At the r2SCAN+rVV10 level, the W(110)/wz-GaN(0001)/W(110) heterostructure under short-circuit conditions (8 cation planes thick, bcc W strained to fit the film, single domain) (remark: not checked against measurements; an interface reacted; a band edge is near the Fermi level in r2SCAN+rVV10, so carriers may spill into the film) shows a polarisation along the film normal at mid-thickness as a proportion of its bulk value of 102 %.
At the r2SCAN+rVV10 level, the Ir(111)/wz-ZnO(0001)/Ir(111) heterostructure under short-circuit conditions (thickness = 8 cation planes, misfit strain applied to the fcc Ir electrodes, abrupt interfaces and a single domain assumed) (remark: not checked against measurements; carriers spilled into the film in r2SCAN+rVV10, so barriers and fields reflect a pinned band edge, not the interface) shows a polarisation along the film normal at mid-thickness as a proportion of its bulk value of 103 %.
According to r2SCAN+rVV10, the short-circuited Nb(110)/Pca2_1-ZrO2(001)/Nb(110) heterostructure (single-domain ferroelectric 8 cation planes thick, misfit taken up by straining bcc Nb, abrupt interfaces, taking P = 0 for cubic fluorite) (remark: not checked against measurements) has a polarisation along the film normal at mid-thickness as a proportion of its bulk value of 93 %.
According to r2SCAN+rVV10, a shorted capacitor of wurtzite Al0.67Sc0.33N (0001) between Ti-ended TiN(111) electrodes (8 cation planes thick, ordered alloy with zigzag chains of the rarer cation, at +1% biaxial strain, rock-salt TiN strained to fit the film, abrupt single-domain model) (remark: not checked against measurements) has a polarisation along the film normal at mid-thickness as a proportion of its bulk value of 108 %.